Computed values

Rh3PtNi2Al6 in P4mm, -2.25% biaxial strain in the (001) plane / DFT-r2SCAN / cell volume per atom 12.8 Å³/atom